compound  functional  V<sub>OC</sub> [V]
Hg in a 1000 nm thick Ga<sub>20</sub>In<sub>16</sub>N<sub>36</sub> layer doped to 3 × 10¹⁶ cm⁻³  drift-diffusion with HSE06 capture coefficients and PBE+U band edges corrected to HSE06  1.41